According to PBEsol, Ag in Fm-3m (+4.5% shear strain between [110] and [001]) has a density of states within about 0.2 eV of the Fermi level of 0.261 states/eV per atom, a mean Fermi velocity of 14.13 10⁵ m/s, a Drude plasma energy (mean over directions) of 9.201 eV, a resistivity times mean free path, ρλ (mean over directions) of 8.361 10⁻¹⁶ Ω m² and a shear stress of 1.857 GPa. Experiment gives unstrained Ag (Fm-3m) a plasma energy of 9.12 eV (Drude model).
According to PBE+D3, silver nitrate (AgNO3) in R-3c (at the lattice parameters of NaNO3) has a hole mass (harmonic mean over directions) of 2.234 m_e.